PBE predicts that tetragonal WSi2 in I4/mmm (-2.4% biaxial strain in the (001) plane) has a density of states N(E) averaged over approximately E_F ± 0.2 eV of 0.110 states/eV per atom, a strain energy per atom of 26.37 meV per atom and an average in-plane stress (σ_xx + σ_yy)/2 (tensile > 0) of -13.39 GPa.
PBE predicts that Cr2HfTiN4 in P2/m (+2.4% shear strain between [100] and [010]) has a density of states N(E) averaged over approximately E_F ± 0.2 eV of 0.256 states/eV per atom, an electron spin polarization in an energy window around E_F of -69.85 %, a max. atomic spin moment m_s of 2.330 μ_B, a strain energy per atom of 2.866 meV per atom and a shearing stress of 3.939 GPa.
PBE gives Ir2NiCoAl4 in Cmmm a density of states N(E) averaged over approximately E_F ± 0.2 eV of 0.406 states/eV per atom.
PBE gives NbRh in Pmma (+2% uniaxial strain along [010], other dimensions held) a density of states N(E) averaged over approximately E_F ± 0.2 eV of 1.080 states/eV per atom and a mean magnitude of the group velocity on the Fermi surface of 3.800 10⁵ m/s.